First-principles data

According to r2SCAN+rVV10 on r2SCAN geometries, one impact of a neutral 15 eV Ar atom on chlorine-terminated silicon (100) in the 2×1 reconstruction (one Cl at each end of every dimer) (incident along the normal, aimed at a point 0.1 Å from the highest Si atom, on a line that passes 0.75 Å from Cl 1.9 Å above the top and 0.10 Å from Si at the top, slab at 0 K) (remark: not checked against measurements; one trajectory, not a mean) has an energy of the relaxed post-impact slab and all outgoing species at rest, relative to the initial slab plus the isolated projectile of 4.40 eV.